First-principles data

cubic Mo (space group Im-3m, No. 229), interstitial N atom (N_i), energetically preferred site, N with 6 neighboring Mo, referenced to N2 gas by PBEsol on rescaled r2SCAN geometries (remark: the same calculation in r2SCAN missed its lab check on heats of solution) => solution energy without ZPE correction 0.29 eV, solution energy with zero-point vibrational energy (ZPVE) evaluated at the r2SCAN level 0.31 eV
F-Si(100) surface (2×1, 1 F on each dimer atom), etch step (*Si)2(*SiF)SiF + H2O(g) + H2O(g) → (*Si)2(*SiF)Si(OH) + HF(g) + H2O(g) (H2O replacing F, with a second H2O as the proton's relay), computational cell spanning 1.18 nm² in the surface plane by r2SCAN+rVV10 (remark: the saddle covers only part of the step) => ΔE_ZPE, adsorbed reactant to TS 0.01 eV, ΔZPE (separated reactants → TS) 0.17 eV
TiCp(NMe2)3 adsorbed on α-cristobalite SiO2(101) with 4.9 single silanols per nm², coverage 0.61 per nm², intact by RPBE-D3//r2SCAN+rVV10 (remark: the same calculation in r2SCAN+rVV10 missed its lab check) => adsorption energy E_ads (negative = exothermic) -0.91 eV
Ca-Si co-doped wurtzite AlN with 8.33% Ca and 8.33% Si on the cation sites, fully relaxed, single Al40Ca4Si4N48 SQS by r2SCAN+rVV10 (remark: this method missed its lab check) => thickness-mode electromechanical coupling coefficient kt² 7.3 %
dissociative electron ionisation of isolated Ru(PH3) (products: Ru, PH3⁺, 2 e⁻) by r2SCAN-D4//ωB97X-D3(BJ) (remark: not checked against measurements; a species has a lower, rearranged form; an atom's spin-orbit lowering may be too small) => thermochemical threshold at 0 K 10.80 eV
bare C54-TiSi2(001), reaction HfCl4 → HfCl3* + Cl* at a full inhibitor layer of 3-hexyne (bound by hexyne → C6H9* + H*; 2.6 per nm²), 1.57 nm² cell by r2SCAN+rVV10 (remark: not checked against measurements; an unconfirmed saddle; other bonds change too; the slab has a lower form) => transition-state level, with the zero of energy at the separated reactants 0.75 eV, surface reaction barrier starting from the adsorbed state 1.21 eV, inhibitor-induced shift in transition-state energy (inhibited minus uninhibited surface, each at its best site) 4.15 eV
amorphous In-Ga-Zn oxide (In:Ga:Zn = 5:1:3), In atom (bonded to 6 O; to 5 O without the defect; 3.87 Å from the defect) at an O vacancy (charge 0; the missing O was bonded to 1 Ga and 2 Zn; nearest metals Ga at 1.6 Å, Zn at 1.7 Å, Zn at 1.8 Å, In at 3.0 Å and Ga at 3.4 Å) by HSE06 on r2SCAN geometries (remark: such values missed their lab check, which had only other elements; a learned potential made the glass) => C_Q (e²qQ/h) of ¹¹⁵In -185 MHz
amorphous form of In2O3, In atom (bonded to 5 O; 3.18 Å from the defect) at interstitial H (charge +1; as a hydroxyl; nearest metals In at 2.6 Å, In at 2.8 Å, In at 2.9 Å, In at 3.2 Å and In at 3.3 Å) by LAK on r2SCAN geometries (remark: such values missed their lab check, which had only other elements; a learned potential made the glass; the sign means little, as η is near 1) => C_Q (e²qQ/h) of ¹¹⁵In -168 MHz